harmonic transition-state theory on rev-vdW-DF2 predicts that the reaction CO* → C* + O* on Mo(110) precovered with 10.7 O per nm² (1.12 nm² cell) (remark: this method missed its lab check on clean surfaces' barriers; the layer has a lower arrangement that the search missed; the layer rearranges into a higher form than its reference, and a lower one may exist; any barrier to entering the layer is left out) has a log10 of the reactive sticking coefficient at 300 °C, neglecting site blocking by the layer of 0.0. r2SCAN+rVV10 gives Al₀.₈₃Sc₀.₁₇N in the NaCl (B1) structure containing 4.17% lanthanum on the metal sites (stress-free, Al₃₈Sc₈La₂N₄₈ SQS supercell, one configuration) a unit-cell volume per cation site of 18.66 Å³. r2SCAN+rVV10 gives single Ir atom on suspended monolayer h-BN with a six-atom nanopore (one ring missing), 6 rim atoms each saturated by one H (adsorbed state, relaxed) an Ir Bader charge of -0.08 e, a m_Hirshfeld(Ir) of 2.54 μ_B, a N↑ − N↓ of 3 μ_B, a shortest iridium–hydrogen distance of 1.84 Å and a shortest iridium–boron distance of 2.09 Å. transition-state theory on r2SCAN+rVV10 (no better than guessing on published processes) predicts that the initial uptake of (cyclopentadienyl)trimethoxohafnium after the inhibitor bis(dimethylamino)dimethylsilane (100 Pa; a full layer wherever it stays) on bare W(110) vs. amorphous Si₃N₄ (4.3 nm⁻² NH₂, 4.3 nm⁻² NH) (precursor pressure at the surface 10 Pa) (remark: this method missed its lab check on sticking probabilities; first steps on ideal surfaces, not a film's selectivity; one patch of a glass that a learned potential made; the slab has a lower form; this approach missed its lab check on selectivity; uptake on W(110) is rough) has a log10(R_W(110)/R_Si₃N₄) for uptake at 150 °C of -14.6, a log10(R_W(110)/R_Si₃N₄) for uptake at 250 °C of -12.8 and a log10(R_W(110)/R_Si₃N₄) for uptake at 350 °C of -11.2. rev-vdW-DF2 predicts that adsorbed SiCl₃CH₂CHCH₂ on the Si-terminated (011) facet of IrSi (axes chosen so that b < a < c) has a ΔZPE of adsorption of 0.03 eV, a q_Bader(ads) of -0.74 e, a work function change upon adsorption at one adsorbate per 1.57 nm² of 0.09 eV and a largest harmonic frequency of the adsorbed species of 2996 cm-1. DD-RSH-CAM gives Ge incorporated on the Ti sublattice (GeTi) in anatase titanium dioxide a no-phonon line energy for electron trapping by the defect in charge state +1 of 3.24 eV, a reorganisation energy λ for electron capture by a centre of charge +1 of 1.65 eV, an average phonon energy ⟨ħω⟩ for electron trapping at a defect of charge +1 of 59 meV, a lower bound to the Huang-Rhys S factor for electron capture at a centre in charge state +1 of 28.1, a classical energy barrier to non-radiative electron capture by the defect in charge state +1 of 0.38 eV and an emission peak energy for radiative electron capture in charge state +1 of 1.59 eV. r2SCAN with HSE06 band edges predicts that Al incorporated on the Zr sublattice (AlZr) in PZT 50/50 (R3m) (remark: a further charge may be stable; this method missed its lab check) has a highest stable defect charge state of 1 e and a lowest stable charge state q of -1 e. optB88-vdW//rev-vdW-DF2 predicts that the surface reaction Al(CH₃)Cl* → Al(CH₃)* + Cl* on the Al-terminated γ-TiAl(110) surface (remark: the same calculation in rev-vdW-DF2 missed its lab check) has an Ea from the adsorbed reactant of 0.15 eV. HSE06-D3(BJ)//r2SCAN+rVV10 predicts that the reaction H* + H* → H2(g) (recombinative desorption) at the two atoms of one dimer (Si-H and Si-H) on otherwise clean Si(001)-2×1, calculated in a cell of four dimers (surface supercell of 1.18 nm²) (remark: not checked against measurements) has a ΔE_rxn (separated products) of 2.05 eV, a ΔEr to the adsorbed product state, prior to desorption of 1.95 eV and an E_des of the gaseous product of 0.10 eV. RPBE-D3//r2SCAN+rVV10 gives H₂O₂/AlN(10-10), clean surface (intact molecule, surface coverage 1.08 nm^-2) (remark: not checked against measurements; at best metastable, as a reacted form is lower in r2SCAN+rVV10) a binding energy to the surface (negative if bound) of -1.58 eV. r2SCAN+rVV10 gives one Sn atom on free-standing graphene with a divacancy whose 4 rim atoms are alternately substituted by N and O (TS for passing through the sheet) an out-of-plane distance from the centre plane of the sheet of 0.21 Å, a Sn Bader charge of 1.89 e, a m_Hirshfeld(Sn) of 0.00 μ_B, a N↑ − N↓ of 0 μ_B, a shortest tin–nitrogen distance of 2.02 Å and a shortest tin–oxygen distance of 2.06 Å. PBE0-D3(BJ)//ωB97X-D3(BJ) gives the gas-phase dissociative electron attachment e⁻ + ZnMe(CH2tBu) → Zn(CH2tBu) + CH3⁻ (remark: not checked against measurements) a thermodynamic threshold energy at 0 K of 3.07 eV. ωB97X-D3(BJ) predicts that gaseous Ru(CO)4(NH3)⁺ (doublet, cation of: amminetetracarbonylruthenium) has a Hirshfeld charge on Ru of 0.31 e, a minimum Hirshfeld charge on a single CO ligand of 0.08 e, a highest Hirshfeld charge on any carbonyl ligand of 0.10 e, a partial charge carried by the NH₃ ligand in the Hirshfeld scheme of 0.32 e, a Hirshfeld spin density on Ru of 0.68 and a min. Hirshfeld spin pop., single carbonyl ligand of 0.06. r2SCAN on r2SCAN+rVV10 geometries gives one Ar atom in BPSG (Si₂₈B₆P₄O₇₅ model, Si:B:P = 14:3:2) (remark: not checked against measurements; the glass is a bond-switching model) a median activation energy of permeability for 5 model cells (peak of the lowest-barrier path across the glass, gas-phase reference) of 1.22 eV and a migration barrier from the lowest-energy site to the highest saddle point on the most favorable path through the glass, median across 5 simulation cells of 1.19 eV. HSE06 predicts that a Si monovacancy near the interface between HfO₂ and Si(001) (HfO₂/Si(001) interface 1 at the upper face of the Si, 4.6 Å deep in Si, site with Si coordination number 4) (remark: one site in one model; the defect moves or rebonds away from this site) has a total spin magnetisation in charge state -2 of 0.00 μ_B and a d_min(Si–Si) across the vacancy, q = -2 of 2.41 Å. HISS predicts that oxygen-vacancy–chlorine complex near the amorphous SiO₂/amorphous InGaZnO₄ interface (model no. 2) (at a depth of 1.3 Å in amorphous InGaZnO₄ from interface 2) (remark: one site in one model; shallow levels aren't counted) has a charge state stable throughout the band gap of amorphous InGaZnO₄ of 1 e.